We ran r²SCAN on Pd8InGe2 (space group Immm) and found that its electrical resistivity due to phonon scattering at 300 K in the direction of highest conductivity (r²SCAN plus any spin-orbit coupling correction) is 8.51 μΩ-cm.